layered hexagonal Zn0.67Mg0.33O with Sn donors on 4.17% of the cation sublattice and compensating metal-site vacancies on 4.17% of it, flat layers imposed, fully relaxed Zn28Mg16Sn2O48 supercell, one special quasi-random structure
functional: HSE06 on r2SCAN+rVV10 geometries
remark: not checked against measurements
valence band offset relative to the wurtzite phase (anion-aligned): 0.06 eV
lowest unoccupied level relative to that of the wurtzite phase, aligned at the anions: 0.10 eV

Hf(MeCp)N adsorbed on Hf/N-terminated HfN(100)
functional: optB88-vdW//rev-vdW-DF2
remark: the same calculation in rev-vdW-DF2 missed its lab check
formation energy relative to Hf(s), CH4(g), NH3(g) and H2(g): 4.00 eV

GaP, Ge_P defect, total magnetic moment 1 μB for q = 0 and 0 μB for q = -1
functional: HISS
mass-weighted displacement ΔQ between charge states 0 and -1: 1.91 amu^½ Å
maximum displacement of any atom between the q = 0 and q = -1 geometries: 0.12 angstrom

initially bare Rh(100), after adsorbing 10.5 Cl per nm², reaction 1/2 Cl2(g) → Cl(surface), 1.15 nm² cell
functional: rev-vdW-DF2//r2SCAN+rVV10
remark: r2SCAN+rVV10 missed its lab check; r2SCAN+rVV10's magnetism here may be an artefact
average ΔE of reaction over the coverage range from zero to the present coverage: -1.75 eV
coverage-averaged reaction energy, 7.0 nm⁻² → this coverage: -1.01 eV

β-Si3N4 (0001) facet functionalized with NH2 at 6.0/nm² and NH at 6.0/nm², C atom (in a molecule with no bond to the surface; bonded to 2 H, N and C) of intact adsorbed (3-aminopropyl)triethoxysilane, adsorbed at a surface density of 0.67 × 10¹⁴ per cm²
functional: PBEsol ΔSCF on r2SCAN+rVV10 geometries
remark: its lab check passed, but had no case like this
C 1s BE (vs. E_vac of the adsorbate-free surface, one-point calibration to experiment): 289.97 eV

the reaction CH3C(CH3)CH3* → CH3C(CH2)CH3* + H* on Si-terminated tetragonal WSi2(112) precovered with 14.5 Si per nm², 1.24 nm² cell
functional: rev-vdW-DF2
remark: not checked against measurements; the surface itself rearranges; the layer rearranges into a lower form than its reference; an adsorbed state may be short-lived; the search may have missed a lower arrangement of the layer
energy change of the surface reaction, each species adsorbed on its own: -0.58 eV

C diffusion in bulk Ir
functional: r2SCAN+rVV10
remark: the same calculation in r2SCAN missed its lab check
total activation energy for diffusion: 1.61 eV

Pt2Si (I4/mmm), in shear on (010) along [100], other stresses relaxed
functional: RPBE
remark: the same calculation in r2SCAN missed its lab check; the crystal gives way abruptly
theoretical shear strength at the first true-stress peak: 5.64 GPa

amorphous indium gallium zinc oxide with an atomic ratio of In:Ga:Zn = 1:2:1, Zn atom (bonded to 4 O at 1.94 to 2.01 Å), defect-free, melt-quenched sample 5
functional: r2SCAN with semicore states
remark: such values missed their lab check; a learned potential made the glass; the sign means little, as η is near 1
⁶⁷Zn quadrupole coupling C_Q (eQV_zz/h): -17.6 MHz

amorphous Ga-Zn oxide (Ga:Zn = 2:1), Ga atom (bonded to 4 O; 3.88 Å from the defect) at interstitial H (charge -1; as a hydroxyl; nearest metals Ga at 2.2 Å, Ga at 2.2 Å, Zn at 2.4 Å, Ga at 2.9 Å and Ga at 3.1 Å)
functional: r2SCAN
remark: such values missed their lab check; a learned potential made the glass; metals trap two of the electrons
NQCC C_Q for Ga-71: -11.8 MHz
η (EFG): 0.25

tetragonal GeO2, Mo_Ge defect, charge +1, spin 1/2, about D2h symmetry, nucleus: O with 2 Ge at 1.91 to 1.92 Å and 1 Mo at 1.92 Å, 1.92 Å from the atom with the most spin, mean of 2 alike
functional: r2SCAN on HSE06 geometries
¹⁷O NQCC: 4.49 MHz
Voronoi atomic spin population ρ: -0.007 electrons

Ge, Mn_Ge defect, at the measured lattice, charge -1, spin 2, about Cs symmetry, nucleus: Ge with 3 Ge at 2.43 to 2.45 Å and 1 Mn at 2.50 Å, 2.5 Å from the atom with the most spin
functional: HSE06
Voronoi atomic spin population ρ: -0.191 electrons
spin-up minus spin-down s occupation in the atom's PAW sphere: -0.018 electrons
integrated p spin density inside the atomic PAW sphere: -0.134 electrons
d-projected spin magnetization within the atom's PAW sphere: 0.007 electrons